DFT results

| Compound | Space group | Method | Remark | Isotropic aggregate V_S [km/s] | Debye temperature from elastic constants [K] |
|---|---|---|---|---|---|
| SrCa3Au4P4 | C2/m | PET-OMat-S (machine-learned potential) | - | 2.141 | 254.7 |
| Bi3SbGe2O10 | P1 | MACE-MPA-0 (machine-learned potential) | - | 2.287 | 302.3 |
| La6AsP2Sb3 | C2/m, no. 12 | PET-MAD-S 1.6 (machine-learned potential) | - | 2.517 | 262.9 |
| Be4Te3O | P-43m | PBEsol | - | 3.030 | 387.2 |
| Tl2In2Br5Cl | P1, no. 1 | PET-OMAD-S (machine-learned potential) | - | 0.910 | 93.98 |
| Al3P2As | P3m1, no. 156 | PBEsol | - | 3.926 | 470.0 |
| Mg2Sn2GeO8 | C2, no. 5 | PBEsol | - | 3.223 | 471.8 |
| Li2CdSiSe2STe | Cm, no. 8 | PET-MAD-S 1.6 (machine-learned potential) | - | 2.048 | 234.9 |
| Ta2Fe3Mn | R-3m, no. 166 | PBEsol | doubtful | 3.011 | 431.5 |
| RbCdYBr5Cl | P1, no. 1 | PET-MAD-S 1.6 (machine-learned potential) | - | 1.175 | 117.4 |
| InGaMgO4 | Imma, no. 74 | PBEsol | - | 3.471 | 510.2 |
| Sr2ZrPbO6 | P2_1/c, no. 14 | PBEsol | - | 3.228 | 443.6 |
| HfZr3Ge4 | Cm | PET-OMAD-S (machine-learned potential) | - | 2.834 | 356.7 |
| BaSrZr2O6 | R3, no. 146 | MACE-MPA-0 (machine-learned potential) | - | 2.941 | 386.9 |
| Ca2ZnNAs | P2_1/m, no. 11 | PBEsol | - | 3.147 | 388.7 |
| Cu3AuAg | C2/c, no. 15 | PET-OMat-S (machine-learned potential) | - | 1.543 | 214.1 |
| Pb2Sn2TeSSe2 | Pm, no. 6 | PBEsol | - | 1.717 | 187.0 |
| Pb2HfTiO6 | Cm | MACE-MPA-0 (machine-learned potential) | - | 2.216 | 301.5 |
| K2MgZnF6 | Fm-3m, no. 225 | PET-MAD-S 1.6 (machine-learned potential) | - | 3.538 | 499.8 |
| Ba2La2AgAuSe2Te4 | Amm2, no. 38 | PBEsol | - | 1.871 | 198.2 |
| CaCr2As2 | P-3m1 | HSE06 | not the ground state | 2.704 | 320.8 |
| Be2Zn3CdSe2Te4 | C2 | PBEsol | - | 2.159 | 245.9 |
| Ba2CaZn3O3S3 | R3, no. 146 | LC-ωPBE | - | 2.573 | 317.8 |
| Ti6Ga2BC | C2/m, no. 12 | PET-OMAD-S (machine-learned potential) | - | 4.057 | 553.8 |